DFT results

* SrPbZrTiO₆ in I4̄, (100) slab, 8.6 Å slab: DFT (r2SCAN) specific surface energy 1.17 J/m2
* GeSi₅N₈ in Pm: DFT (PBE) lattice parameter a 7.718 Å, lattice parameter b 2.955 Å, unit cell dimension c 7.741 Å, volumetric mass density 3.523 g/cm³, mean nearest-neighbor separation 1.750 Å, β (conventional cell) 119.8 degrees
* InGaAl₂N₄ in Pm, In_Ga⁰ defect, supercell size: 32 atoms, reference: pure elements: DFT (r2SCAN) defect formation enthalpy ΔHf 1.65 eV
* IrPtGeSi in Pmn2₁, (100) slab, 3.6 Å slab: PET-MAD-S 1.6 (machine-learned potential) specific surface energy 1.17 J/m2
* CdTiCl₆, Hf_Ti defect in a sheet, sublattice concentration 1/4: hybrid DFT (HSE06) ionisation energy 8.77 eV
* InBiTaSbO₈ in Cm: SevenNet-0+D3(BJ) (machine-learned potential) highest Gamma-point phonon wavenumber of the calculated cell 867.2 cm^-1
* L12 Fe3Ga in Pm-3m, (111) surface, 4.2 Å film: DFT (r2SCAN) (remark: doubtful: it includes the strain energy of another functional's geometry) specific surface energy 1.92 J/m2
* Ta₃Cu in Pm3̄m, (111) slab, 4.6 Å slab: DFT (PBEsol) mean nearest-neighbor separation 2.721 Å, vertical distance between the film's topmost and bottommost nuclei 2.291 Å, minimum distance between any two atoms 2.712 Å
* ZrSiSe in P4/nmm: DFT (PBE) (remark: doubtful: it includes the strain energy of another functional's geometry) E_form -1.10 eV/atom
* Ba₂OI₂ in Ibam, P_O defect, sublattice concentration 1/10: DFT (LDA) net spin magnetic moment per cell 1 μB, highest spin moment of any atom 0.456 μB
* Bi₃SbS₂Te₄ in Cm: PET-OMat-S (machine-learned potential) (remark: doubtful: it relaxed to a cell whose proportions differ from the given one's by over 8%) bulk modulus 12 GPa
* BaPb₃ in R3̄m: DFT (PBE) (remark: doubtful: it includes the strain energy of another functional's geometry) E_form -0.35 eV/atom; vs measured: formation enthalpy -176 kJ/mol